Simulation summary

1. NiZnGa in P42/mmc: DFT (r2SCAN) minimum Ni–Ga interatomic distance 2.44 angstrom, minimum Ni–Zn interatomic distance 2.44 angstrom
2. HfTe3 in Cmcm: r²SCAN+rVV10 first-neighbor distance r(Te–Te) 2.83 angstrom, minimum Hf–Te interatomic distance 2.94 angstrom
3. La12Fe2In3 in I4/mmm: DFT (r2SCAN) first-neighbor distance r(Fe–Fe) 2.38 angstrom, minimum La–Fe interatomic distance 3.05 angstrom, minimum La–In interatomic distance 3.36 angstrom
4. MgZrRuPt in F-43m: DFT (r2SCAN) minimum Mg–Pt interatomic distance 2.78 angstrom, minimum Mg–Ru interatomic distance 2.78 angstrom, minimum Zr–Ru interatomic distance 2.78 angstrom